Computed values

TaN (tantalum mononitride) [P-6m2], Ni_Ta defect by r2SCAN (remark: not checked against measurements) => dissolution energy of Ni with elemental bulk Ni and Ta as reference states 3.66 eV
NiSi (nickel monosilicide) [Pnma], In_Si defect, rich limits set by the pure elements or spontaneous vacancies, ignoring other compounds by PBEsol on r2SCAN geometries (remark: not checked against measurements) => In impurity formation energy in the Ni-rich limit, referenced to bulk In 0.31 eV, In impurity formation energy in the Si-rich limit, referenced to bulk In 1.49 eV
an extra K atom in amorphous WO3, charge +1, Fermi level at mid-gap, mean over cells' lowest sites by r2SCAN (remark: not checked against measurements; a learned potential made the glass) => E_sol (ref. bulk K) -5.11 eV, E_sol (ref. free K atom) -5.95 eV
an extra Sb atom in hydrogenated amorphous silicon carbonitride (SiCN:H) with 39% H, charge 0, mean over cells' lowest sites by r2SCAN (remark: not checked against measurements; the glass is a bond-switching model; the glass settled further in some cells) => E_sol (ref. bulk Sb) 1.40 eV, E_sol (ref. free Sb atom) -1.14 eV
Cu atom inserted into amorphous Ti₄₂Si₈N₅₀, relaxed from the largest voids, mean over sites by PBEsol on r2SCAN geometries (remark: not checked against measurements; a learned potential made the glass) => E_sol (ref. bulk Cu) 0.47 eV
CuAl2 [I4/mcm], Pt on Cu's site, rich limits set by the pure elements or spontaneous vacancies, ignoring other compounds by r2SCAN (remark: not checked against measurements) => Pt impurity formation energy in the Cu-rich limit, referenced to bulk Pt -1.77 eV, Pt impurity formation energy in the Al-rich limit, referenced to bulk Pt -2.24 eV
Ta (tantalum metal) [Im-3m], Na_Ta defect by optB86b-vdW on r2SCAN geometries (remark: not checked against measurements) => dissolution energy of Na, referenced to bulk Na 3.40 eV
densified vitreous SiO₂, one Ne atom, at one cell's lowest site, centred 3.02 Å from the nearest atom of the undisturbed glass, closest contacts Ne to O 3.03 Å and Ne to O 3.05 Å by r2SCAN+rVV10 (remark: not checked against measurements; the glass is a bond-switching model) => E(host + dissolved gas) − E(host) − E(free gas) -0.18 eV, change in zero-point energy on dissolution 0.01 eV
W (wolfram) [Im-3m], I–vacancy complex, I next to 14 W, including the vacancy's formation, I taken from I2 gas by r2SCAN+rVV10 on rescaled r2SCAN geometries (remark: not checked against measurements) => E_sol (no ZPE) 5.00 eV, solution energy E_sol with r²SCAN ZPE 5.02 eV
hydrogenated amorphous silicon carbonitride (SiCN:H) with 39% H (modelled as Si36N22C28H54), one N2 molecule, at one cell's lowest site, centred 2.17 Å from the nearest atom of the undisturbed glass, closest contact N to H 2.57 Å by r2SCAN on r2SCAN+rVV10 geometries (remark: not checked against measurements; the glass is a bond-switching model) => E(host + dissolved gas) − E(host) − E(free gas) 0.08 eV
CNTi₂ [I4₁/amd], H at a vacancy trap on the N sublattice, H next to 6 Ti, including the vacancy's formation, H taken from H2 gas, removed N referred to the pure element by RPBE on rescaled r2SCAN geometries (remark: not checked against measurements) => E_sol (no ZPE) 1.66 eV, solution energy E_sol with r²SCAN ZPE 1.68 eV
amorphous Si₂₈B₆P₄O₇₅ (BPSG, 3 B : 2 P : 14 Si), one Xe atom, at one cell's lowest site, centred 2.86 Å from the nearest atom of the undisturbed glass, closest contact Xe to O 3.22 Å by rev-vdW-DF2 on r2SCAN+rVV10 geometries (remark: not checked against measurements; the glass is a bond-switching model) => E(host + dissolved gas) − E(host) − E(free gas) 0.05 eV
N₅Ta₄ [I4/m], Si_N defect, the lowest of the inequivalent sites, rich limits set by the pure elements or spontaneous vacancies, ignoring other compounds by r2SCAN (remark: not checked against measurements) => Si impurity formation energy in the Ta-rich limit, referenced to bulk Si 2.83 eV, Si impurity formation energy in the N-rich limit, referenced to bulk Si 4.40 eV
Co atom inserted into amorphous Al₂O₃, charge -1, Fermi level at mid-gap, mean over cells' lowest sites by r2SCAN (remark: not checked against measurements; a learned potential made the glass; the glass settled further in some cells) => E_sol (ref. bulk Co) 4.32 eV, E_sol (ref. free Co atom) -0.31 eV
Mo atom inserted into amorphous Ru₅₀Ta₅₀, relaxed from the largest voids, mean over sites by PBEsol on r2SCAN geometries (remark: not checked against measurements; a learned potential made the glass) => E_sol (ref. bulk Mo) 0.47 eV, solution energy at the transition state of the lowest-barrier hop (bulk Mo reference) 2.09 eV
interstitial Mo in 42% H a-SiC:H, charge +1, Fermi level at mid-gap, mean over cells' lowest sites by PBEsol on r2SCAN geometries (remark: not checked against measurements; the glass is a bond-switching model) => E_sol (ref. bulk Mo) 3.14 eV, E_sol (ref. free Mo atom) -3.97 eV
interstitial Rh in 42% H a-SiC:H, charge +1, Fermi level at mid-gap, mean over cells' lowest sites by PBEsol on r2SCAN geometries (remark: not checked against measurements; the glass is a bond-switching model) => E_sol (ref. bulk Rh) 1.27 eV, E_sol (ref. free Rh atom) -5.41 eV
an extra Zn atom in amorphous SiOₓ with x = 1.5, charge 0, mean over cells' lowest sites by HSE06 on r2SCAN geometries (remark: not checked against measurements; the glass is a bond-switching model) => E_sol (ref. free Zn atom) 0.14 eV
TiN [Fm-3m], S trapped at a vacancy of N, S next to 6 Ti, including the vacancy's formation, S taken from S2 gas, removed N referred to the pure element by r2SCAN (remark: not checked against measurements) => E_sol (no ZPE) 2.75 eV, dissolution energy including zero-point vibrational energy 2.81 eV
an extra Mo atom in amorphous HfSiO4, charge +4, Fermi level at mid-gap, mean over cells' lowest sites by PBEsol on r2SCAN geometries (remark: not checked against measurements; a learned potential made the glass) => E_sol (ref. bulk Mo) 3.95 eV, E_sol (ref. free Mo atom) -3.16 eV
fluorosilicate glass (SiOF) with 7% F (modelled as Si36F8O68), one He atom, at one cell's lowest site, centred 3.17 Å from the nearest atom of the undisturbed glass, closest contact He to O 3.18 Å by rev-vdW-DF2 on r2SCAN+rVV10 geometries (remark: not checked against measurements; the glass is a bond-switching model) => E(host + dissolved gas) − E(host) − E(free gas) -0.06 eV
hydrogenated amorphous silicon carbide (SiC:H) with 42% H (modelled as Si40C44H60), one NH3 molecule, at one cell's lowest site, centred 2.8 Å from the nearest atom of the undisturbed glass, closest contact H to H 2.36 Å by r2SCAN on r2SCAN+rVV10 geometries (remark: not checked against measurements; the glass is a bond-switching model) => E(host + dissolved gas) − E(host) − E(free gas) -0.26 eV
Si atom inserted into amorphous Ti₃₇Al₂₇C₃₆, relaxed from the largest voids, mean over sites by RPBE on r2SCAN geometries (remark: not checked against measurements; a learned potential made the glass) => E_sol (ref. bulk Si) 0.17 eV
IrAl [Pm-3m], O trapped at a vacancy of Ir, O next to 4 Al and 1 Ir, including the vacancy's formation, O taken from H2O with release of H2, removed Ir referred to the pure element by PBEsol on rescaled r2SCAN geometries (remark: not checked against measurements; the real crystal is probably full of vacancies, unlike this ideal one) => E_sol (no ZPE) 1.47 eV, solution energy E_sol with r²SCAN ZPE 1.24 eV